Calculated properties

| Compound | Symmetry | Functional | Magnetisation [T] |
|---|---|---|---|
| RbCeSn2Cl8 | C2/m | r2SCAN+U | 0.028 |
| rhombohedral RbTl$_2$NpCl$_6$ | R3 | r2SCAN+rVV10 | 0.14 |